Formula & System & Theory & Remark & Result \\
\hline
a Si dangling bond (backed by three Si) near the interface of HfO2 on Si(001) & 0.7 Å into the Si from interface 2, the lower (001) face of Si against HfO2, total charge 0, reaction: Si-F + H2O → Si-OH + HF & RPBE & one path at one site in one model; an end point may not be fully relaxed; the path dips below its start; not checked against measurements & energy of the reaction's starting structure, taking the isolated uncharged passivated site plus H$_2$O in vacuum as zero 0.09 eV \\
unsaturated bond on a Ge atom bonded to three other Ge atoms, close to the interface of GeO$_2$ on Ge(001) & 0.9 Å into the Ge from interface 1, total charge 0, reaction: Ge-F + H2O → Ge-OH + HF & r²SCAN & one path at one site in one model; not checked against measurements & energy of the reaction's starting structure, taking the isolated uncharged passivated site plus H$_2$O in vacuum as zero -0.41 eV; final-state energy minus the summed energies of the separate neutral passivated site and gas-phase H$_2$O molecule -0.19 eV \\